Computed values

ScAlGa (space group Cmcm) / DFT (PBEsol) / lowest optical phonon at the zone centre (negative if imaginary) 108.8 cm⁻¹ / electron-phonon coupling constant λ 0.363 / electrons' mean free path at 300 K 6.165 nm